Computed values

[HSE06 with spin–orbit coupling] orthorhombic tungsten digermanide (WGe2) in Pnma, orthorhombic: a-axis electrical conductivity per relaxation time σ/τ of the undoped material at 300 K = 24 ×10¹⁸ per Ω m s, a-axis electrical conductivity per relaxation time σ/τ of the undoped material at 600 K = 28 ×10¹⁸ per Ω m s, a-axis electrical conductivity per relaxation time σ/τ of the undoped material at 900 K = 33 ×10¹⁸ per Ω m s, intrinsic σ/τ along b at 300 K = 38 ×10¹⁸ per Ω m s, intrinsic σ/τ along b at 600 K = 40 ×10¹⁸ per Ω m s, intrinsic σ/τ along b at 900 K = 43 ×10¹⁸ per Ω m s
[r2SCAN with spin–orbit coupling] tetragonal Cu4HfTe4 in I-42m, tetragonal, holes (remark: The undoped crystal's own electrons and holes change the coefficient by 10 μV/K or more up to 10¹⁸ per cm³ at 900 K, and the second set's often at heavier doping and lower temperature too. Those values hang on the gap, and on giving electrons and holes the same relaxation time. r2SCAN usually makes a gap too narrow. HSE06 gives these bands a gap of 1.88 eV): (S²σ/τ)_max at T = 300 K = 10 ×10¹⁰ W/(m K² s), (S²σ/τ)_max at T = 600 K = 35 ×10¹⁰ W/(m K² s), (S²σ/τ)_max at T = 900 K = 56 ×10¹⁰ W/(m K² s)
[r2SCAN] tetragonal MgCdSi2P4 in I-4, tetragonal: rms vibrational amplitude of phosphorus in the c direction at 298 K = 0.091 angstrom, r.m.s. amplitude of thermal vibration of P transverse to the c-axis at T = 298 K = 0.085 angstrom
[r2SCAN] tetragonal niobium phosphide (NbP) in I41md, tetragonal, Nb 3d core electrons, reference: niobium, in space group 229: binding energy relative to the Fermi level = 203.25 eV, core-level shift = 0.95 eV, core-level binding energy shift due to initial-state effects = 0.90 eV, core-level shift due to final-state effects = 0.06 eV